{"compound": "Ti(N(CH3)2)3 adsorbed on N/Ti-terminated TiN(100)", "method": "rev-vdW-DF2", "d(Ti_ads–N_surf), shortest [Å]": 1.98, "minimum Ti(ads)-Ti(surf) bond distance [Å]": 2.86, "d(N_ads–Ti_surf), shortest [Å]": 2.28, "maximum Ti–N bond distance in the adsorbate [Å]": 2.05, "maximum C–N bond distance in the adsorbate [Å]": 1.47, "d_Ti–C of the adsorbed species [Å]": 2.65}